| formula | system | method | remark | ²⁷Al Fermi contact coupling A_iso [MHz] | axial part b of the aluminum-27 hyperfine interaction (A∥ = A_iso + 2b) [MHz] |
|---|---|---|---|---|---|
| AlN | (Hf_Al–Zr_Al) defect complex, charge 0, spin 1, about Cs symmetry, nucleus: Al with 4 N at 1.82 to 1.90 Å, 3.22 Å from the atom with the most spin, mean of 2 alike | HSE06 hybrid DFT | the ground state is unsure; the isotropic part lacks core polarization | 14.9 | 0.99 |